Calculated properties

According to HSE06 with spin–orbit coupling, electrons in the conduction band of La3WO6(BO3) in #173 has a thermoelectric power (TEP) at 900 K with doping of 1e+18 per cubic centimetre of -756 uV/K, a thermoelectric power (TEP) at 900 K with doping of 1e+19 per cubic centimetre of -557 uV/K, a thermoelectric power (TEP) at 900 K with doping of 1e+20 per cubic centimetre of -358 uV/K and a thermoelectric power (TEP) at 900 K with doping of 1e+21 per cubic centimetre of -158 uV/K.
At the r2SCAN with spin–orbit coupling level, holes in NiP in Pbca (remark: The undoped crystal's own electrons and holes change the coefficient by 10 μV/K or more up to 10²¹ per cm³ at 300 K, up to 10²¹ at 600 K and up to 10²¹ at 900 K, and the second set's often at heavier doping and lower temperature too. Those values, of which some even have their sign reversed, hang on the overlap, and on giving electrons and holes the same relaxation time. r2SCAN can close a real gap. HSE06 gives these bands no gap) shows a thermoelectric power (TEP) at 600 K with doping of 1e+18 per cubic centimetre of -9 uV/K, a thermoelectric power (TEP) at 600 K with doping of 1e+19 per cubic centimetre of -9 uV/K, a thermoelectric power (TEP) at 600 K with doping of 1e+20 per cubic centimetre of -8 uV/K and a thermoelectric power (TEP) at 600 K with doping of 1e+21 per cubic centimetre of -3 uV/K.